Mn2CoAl (F-43m), Au substituting for Co, 12.5% Au; PBEsol0; calculated gap between filled and empty levels 0.000 eV; net spin moment of the cell 66 μB; largest spin moment on one atom 3.844 μB
ScHCl (R-3m); HSE06+D3(BJ); calculated band gap 0.00 eV
Pt2NiCu5 (Pmmm), Cu_Pt^{0} defect, supercell of 32 atoms; r2SCAN+SOC; density of states within about 0.4 eV of the Fermi level 0.761 states/eV per atom
MgZr3Rh4 (R-3m), (11-20) surface, 4.6 Å film; HSE03; work function 3.91 eV
NaAg2Cl3 (I4/mmm); r2SCAN+D4; mean electron mass 0.33 electron masses
Fe2Rh8PtAuGa4 (I4/mmm); r²SCAN (remark: doubtful: it relaxed to a cell whose proportions differ from the given one's by over 8%); energy of formation -0.41 eV per atom
BaLaPd2Ga2, (11-20) film, ca. 9 Å thick, outermost gallium exchanged for aluminum; r²SCAN; calculated band gap 0.00 eV
Sc4AgZn (P4/mmm), (110) surface, d_slab = 9.2 Å; r²SCAN; density of states within about 0.2 eV of the Fermi level 1.219 states/eV per atom
AuCu4In (F-43m), Pb_In defect, substitution level 1/4; GGA-PBEsol; substitution energy 0.73 eV
Ba3Pd2Zn4 (C2/m); HSE; calculated band gap 0.00 eV
rhombohedral diarsenic tritelluride, S_As defect, substitution level 1/14; PBEsol+D3(BJ) (remark: doubtful: it includes the strain energy of another functional's geometry); substitution energy 1.13 eV
L10 PtMn; LDA; density of states within about 0.4 eV of the Fermi level 0.781 states/eV per atom; largest spin moment on one atom 3.223 μB [experiment: ordered moment = 4.3 μB (for Mn, atomically ordered)]
tungsten(IV) telluride (P-6m2), sheet, 2 monolayers; r2SCAN+rVV10; calculated smallest direct gap 1.131 eV
MgGa2Te4 (I-4); sX-LDA; calculated widest gap near the Fermi level 1.925 eV; calculated gap between filled and empty levels 1.925 eV
ε-Fe2N-type tungsten hemicarbide, Na_W defect, substitution level 1/18; r²SCAN; density of states within about 0.4 eV of the Fermi level 0.440 states/eV per atom
Hf2Au3 (P4/nmm), (110) surface, 9.9 Å film; HSE; calculated band gap 0.00 eV